Calculated properties

1. CaCo$_{2}$O$_{4}$ (space group Cmcm), (001) biaxial strain, ε$_{∥}$ = -2.25%, ε$_{⊥}$ = 0: LDA mean distance to the closest neighbouring atom 1.901 angstrom, shortest center-to-vertex distance in the Co coordination polyhedron 1.826 angstrom, d$_{max}$ from Co to its first coordination shell 2.007 angstrom
2. NbMn (space group Cmmm), in the WMn lattice: PBEsol mean distance to the closest neighbouring atom 2.551 angstrom, mean Nb-site bond distance (CN = 14) 2.769 angstrom
3. ordered Ta$_{0.4}$Nb$_{0.6}$N (space group Cm), (001) biaxial strain, ε$_{∥}$ = +2%, ε$_{⊥}$ = 0: PBE mean distance to the closest neighbouring atom 2.241 angstrom, shortest center-to-vertex distance in the Nb coordination polyhedron 2.237 angstrom, d$_{max}$ from Nb to its first coordination shell 2.291 angstrom
4. HfTi$_{2}$NbSi$_{8}$ (space group Amm2), (001) biaxial strain, ε$_{∥}$ = +4.5%, ε$_{⊥}$ = 0: PBEsol mean distance to the closest neighbouring atom 2.600 angstrom, shortest center-to-vertex distance in the Hf coordination polyhedron 2.753 angstrom, d$_{max}$ from Hf to its first coordination shell 2.920 angstrom
5. Mg4CdZnO6 (space group P-3m1), +2% uniaxial strain along [11-20], other dimensions held: PBEsol mean distance to the closest neighbouring atom 2.133 angstrom, shortest center-to-vertex distance in the O coordination polyhedron 2.103 angstrom, d$_{max}$ from O to its first coordination shell 2.334 angstrom
6. Ni2Cu3Al5 (space group P4/mmm), +4.5% shear strain between [001] and [100]: PBE mean distance to the closest neighbouring atom 2.500 angstrom, shortest center-to-vertex distance in the Al coordination polyhedron 2.469 angstrom, d$_{max}$ from Al to its first coordination shell 3.082 angstrom
7. Ti$_{2}$N$_{2}$ClBr, 2D form: PBE mean distance to the closest neighbouring atom 2.247 angstrom, vertical height h between the lowest and highest atoms 6.098 angstrom, cell parameter a 3.430 angstrom, mean Ti-site bond distance (CN = 4) 2.020 angstrom
8. BiSbNb$_{2}$Cl$_{16}$ (space group C2), +3% [010] uniaxial strain, lateral dimensions fixed: PBE+D3(BJ) mean distance to the closest neighbouring atom 2.386 angstrom, shortest center-to-vertex distance in the Sb coordination polyhedron 2.377 angstrom, d$_{max}$ from Sb to its first coordination shell 2.377 angstrom